Formula; Space group; Functional; Remark; Highest zone-center phonon frequency [cm⁻¹]
V4CrCo; P4/mmm; GGA-PBEsol; without LO-TO splitting; 326
Ca3Mg4Sc; P4/mmm; PET-OMAD-S (machine-learned potential); without LO-TO splitting; 222
tetragonal Sc₆RuCo; I4/mmm, No. 139; r²SCAN; "doubtful; without LO-TO splitting"; 267
Pd2AsTe; P21/c; PET-OMat-S (machine-learned potential); without LO-TO splitting; 187
V3Fe2; P4/mmm; GGA-PBEsol; without LO-TO splitting; 331
rhombohedral Ga₅N₂PAs₂; R3m, No. 160; r²SCAN; without LO-TO splitting; 624
hexagonal Y₂PTe; P6₃/mmc, No. 194; PET-OMat-S (machine-learned potential); without LO-TO splitting; 291
tetragonal CdIn₂GeAs₄; I4̄2m, No. 121; MACE-MPA-0+D3(BJ) (machine-learned potential); without LO-TO splitting; 244
orthorhombic SrAg₂GeS₄; I222, No. 23; PET-MAD-S 1.6 (machine-learned potential); without LO-TO splitting; 372
orthorhombic MnFe₂Co; Pmm2, No. 25; MEAM (force field); without LO-TO splitting; 304
tetragonal Ti₃TaIn₂; P4/mmm, No. 123; GGA-PBEsol; without LO-TO splitting; 246
hexagonal BaAuO₂; P6₃/mmc, No. 194; MACE-MPA-0 (machine-learned potential); without LO-TO splitting; 650